Calculated properties

Ti₃Zr₂N₅ (space group Immm), neutral Ti-on-Zr antisite, cell size N_atoms = 50 by r2SCAN+SOC → density of states within about 0.4 eV of the Fermi energy 0.426 states/eV per atom